DFT results

Sb4Te5Se [P1], neutral native Te interstitial, 30-atom cell, from the pure elements by GGA-PBE (remark: doubtful: it includes the strain energy of another functional's geometry) → defect formation enthalpy ΔHf 2.65 eV
MoW3Se8 [Pmm2], neutral vacant W site (site 2 of 3), 24-atom cell, from the pure elements by vdW-DF-C09 (remark: doubtful: it includes the strain energy of another functional's geometry) → defect formation enthalpy ΔHf 4.68 eV
Au2In3Sn [R3m], neutral Sn-on-In antisite (site 2 of 3), 24-atom cell, from the pure elements by PBE+D3 (remark: doubtful: it includes the strain energy of another functional's geometry) → defect formation enthalpy ΔHf 0.28 eV
Pb2SeTe [R-3m], neutral vacant Se site, 32-atom cell, from the pure elements by GGA-PBE → defect formation enthalpy ΔHf 2.27 eV
Ga3InTeSe3 [P1], neutral Se-on-Te antisite defect (site 1 of 2), 32-atom cell, from the pure elements by PET-MAD-S 1.6+D3(BJ) (machine-learned potential) → defect formation enthalpy ΔHf -0.48 eV
Li3PS2Se2 [P-421m], neutral vacant S site, 32-atom cell, from the pure elements by PBE+D3 (remark: doubtful: it includes the strain energy of another functional's geometry) → defect formation enthalpy ΔHf 1.54 eV
GaScCu2O4 [P-3m1], neutral native Ga interstitial, 32-atom cell, from the pure elements by r²SCAN → defect formation enthalpy ΔHf 2.64 eV
Al3GaO6 [R3], neutral Al-on-Ga antisite defect, 40-atom cell, from the pure elements by MACE-MPA-0 (machine-learned potential) → defect formation enthalpy ΔHf -2.88 eV
ZrTiSn2S8 [C2/m], neutral Sn vacancy, 24-atom cell, from the pure elements by r²SCAN → defect formation enthalpy ΔHf 2.69 eV
Pb3MgSe4 [R-3m], neutral vacant Pb site (site 2 of 2), 32-atom cell, from the pure elements by GGA-PBE → defect formation enthalpy ΔHf 2.07 eV
cubic perovskite Rh3ScB, neutral Sc-on-Rh antisite defect, 40-atom cell, from the pure elements by GGA-PBEsol (remark: doubtful: it includes the strain energy of another functional's geometry) → defect formation enthalpy ΔHf 0.18 eV
GaAlAsSb [R3m], neutral As-on-Ga antisite, under +0.8% of biaxial strain in the (0001) plane (on the ordered crystal's own axes), 28-atom cell, from the pure elements by MACE-MPA-0+D3(BJ) (machine-learned potential) → defect formation enthalpy ΔHf 1.17 eV
TaMoS2Se2 [P3m1], neutral S vacancy (next to 3 Ta), 24-atom cell, from the pure elements by vdW-DF-cx (remark: doubtful: it includes the strain energy of another functional's geometry) → defect formation enthalpy ΔHf 3.37 eV
AlInO3 [R32], neutral vacant O site (2-fold site), 40-atom cell, from the pure elements by MACE-MPA-0 (machine-learned potential) → defect formation enthalpy ΔHf 5.49 eV
Sn2GeSi5 [Cm], neutral vacant Si site (site 3 of 3), 32-atom cell, from the pure elements by r²SCAN → defect formation enthalpy ΔHf 2.12 eV
NbPS [Immm], neutral vacant P site, 30-atom cell, from the pure elements by PET-MAD-S 1.6 (machine-learned potential) → defect formation enthalpy ΔHf 1.53 eV